a C dangling bond (backed by three C, a C on a Si site of the top layer) near the interface of SiO2 on the polar faces of 4H-SiC (model 4), 0.9 Å into the 4H-SiC from interface 1, the Si face, (0001), of 4H-SiC against SiO2, total charge 0, reaction: C-H → bare C + H in a nearby bond; HISS + transition-state theory with a kT/h prefactor (remark: one path at one site in one model; the products have a lower arrangement; the same calculation in HSE06 missed its lab check); log10 of the reverse-reaction rate per second with zero-point vibrational energy correction, 125 °C: 0.4; log10 of the reverse-reaction rate per second with zero-point vibrational energy correction, 400 °C: 5.7
regular Zn-O bond near the a-Al2O3/a-InGaZn4O7 interface, 0.2 Å into the amorphous Al2O3 from interface 1, total charge 0, reaction: among the atoms of Zn-O + HF, a step that breaks Zn-O, O-H, O-Al, Al-O, Al-O, Al-O, Al-O and F-H and forms Ga-O, O-Al, O-Al, O-Al, Al-O, Al-F, Al-O, Al-O, Al-O, Al-F, Al-O and O-H; r2SCAN+rVV10 + transition-state theory with a kT/h prefactor (remark: one path at one site in one model; a more direct path may be much lower; an end point may not be fully relaxed; more than one step, with one saddle converged; the products have a lower arrangement; not checked against measurements); log10 of the reverse-reaction rate per second with zero-point vibrational energy correction, 125 °C: 3.9; log10 of the reverse-reaction rate per second with zero-point vibrational energy correction, 400 °C: 7.8
near-interface Si dangling bond backed by three Si, HfO2 on Si(001), 0.6 Å into the Si from interface 1, the upper (001) face of Si against HfO2, total charge 0, reaction: Si-H → bare Si + H in a nearby bond; RPBE + transition-state theory with a kT/h prefactor (remark: one path at one site in one model; the products have a lower arrangement; the same calculation in HSE06 missed its lab check); log10 of the reverse-reaction rate per second with zero-point vibrational energy correction, 125 °C: 7.7; log10 of the reverse-reaction rate per second with zero-point vibrational energy correction, 400 °C: 10.1
regular O site near the interface of a-Al2O3 deposited on bixbyite In2O3(001), 1.1 Å into the amorphous Al2O3 from interface 2, total charge +1, reaction: O-H → H on another O, sought towards the channel's middle; HSE06 + transition-state theory with a kT/h prefactor (remark: one path at one site in one model; not checked against measurements); log10 of the reverse-reaction rate per second with zero-point vibrational energy correction, 125 °C: 9.8; log10 of the reverse-reaction rate per second with zero-point vibrational energy correction, 400 °C: 11.3
host O atom near the interface of a-HfO2 on a-In3GaZn2O8, 3.9 Å into the amorphous In3GaZn2O8 from interface 2, total charge +1, reaction: O-H → H on another O, sought towards the channel's middle; HSE06 + transition-state theory with a kT/h prefactor (remark: one path at one site in one model; the products have a lower arrangement; not checked against measurements); log10 of the reverse-reaction rate per second with zero-point vibrational energy correction, 125 °C: 1.0; log10 of the reverse-reaction rate per second with zero-point vibrational energy correction, 400 °C: 6.1
a Si dangling bond (backed by two N and one O) near the interface of Si2N2O on Si(001), 3.5 Å into the amorphous Si2N2O from interface 1, total charge 0, reaction: Si• + HCl → Si-Cl + H; HISS + transition-state theory with a kT/h prefactor (remark: one path at one site in one model; an end point may not be fully relaxed; more than one step, with one saddle converged; the products have a lower arrangement; not checked against measurements); log10 of the reverse-reaction rate per second with zero-point vibrational energy correction, 125 °C: 10.7; log10 of the reverse-reaction rate per second with zero-point vibrational energy correction, 400 °C: 11.8
an O vacancy near the interface of orthorhombic Hf0.5Zr0.5O2(100) on amorphous SiO2, 5.0 Å into the amorphous SiO2 from interface 1, total charge 0, reaction: Si-Si + a free H atom → Si• + H-Si, or a bridge of H; HSE06 + transition-state theory with a kT/h prefactor (remark: one path at one site in one model; may include a change elsewhere in the stack; not checked against measurements); log10 of the reverse-reaction rate per second with zero-point vibrational energy correction, 125 °C: -2.3; log10 of the reverse-reaction rate per second with zero-point vibrational energy correction, 400 °C: 4.2
host O atom near the interface of a-Al2O3 on a-InGa3Zn2O8, 6.5 Å into the amorphous InGa3Zn2O8 from interface 2, total charge +1, reaction: O-H → H on another O, sought towards the channel's middle; HSE06 + transition-state theory with a kT/h prefactor (remark: one path at one site in one model; not checked against measurements); log10 of the reverse-reaction rate per second with zero-point vibrational energy correction, 125 °C: 9.6; log10 of the reverse-reaction rate per second with zero-point vibrational energy correction, 400 °C: 11.2
host O atom near the interface of a-SiO2 on a-InGaZnO4, 3.3 Å into the amorphous InGaZnO4 from interface 1, total charge +1, reaction: O-H → H on another O, sought towards the channel's middle; r2SCAN + transition-state theory with a kT/h prefactor (remark: one path at one site in one model; the products have a lower arrangement; not checked against measurements); log10 of the reverse-reaction rate per second with zero-point vibrational energy correction, 125 °C: 9.7; log10 of the reverse-reaction rate per second with zero-point vibrational energy correction, 400 °C: 11.2
an O vacancy near the interface of amorphous HfO2 on amorphous InGaZnO4, 0.0 Å into the amorphous HfO2 from interface 1, total charge +2, reaction: H in the O vacancy + H on a nearby anion → the vacancy + H2; r2SCAN + transition-state theory with a kT/h prefactor (remark: one path at one site in one model; may include a change elsewhere in the stack; the products have a lower arrangement; not checked against measurements); log10 of the reverse-reaction rate per second with zero-point vibrational energy correction, 125 °C: 5.1; log10 of the reverse-reaction rate per second with zero-point vibrational energy correction, 400 °C: 8.5
Si(001)/Si4O5N2 interface, Si dangling bond (backed by three Si, a model of the Pb1 centre) near the interface, 1.0 Å into the Si from interface 2, total charge 0, reaction: Si-H + H2O → Si-OH + H2; RPBE + transition-state theory with a kT/h prefactor (remark: one path at one site in one model; the bonds that change differ from those named; the products have a lower arrangement; not checked against measurements); log10 of the reverse-reaction rate per second with zero-point vibrational energy correction, 125 °C: -3.8; log10 of the reverse-reaction rate per second with zero-point vibrational energy correction, 400 °C: 3.3
near-interface oxygen vacancy in a-Al2O3/a-In3GaZn2O8, 1.3 Å into the amorphous Al2O3 from interface 1, total charge +1, reaction: H in the O vacancy → the vacancy + H on a nearby anion; r2SCAN + transition-state theory with a kT/h prefactor (remark: one path at one site in one model; an end point may not be fully relaxed; not checked against measurements); log10 of the reverse-reaction rate per second with zero-point vibrational energy correction, 125 °C: 1.1; log10 of the reverse-reaction rate per second with zero-point vibrational energy correction, 400 °C: 6.2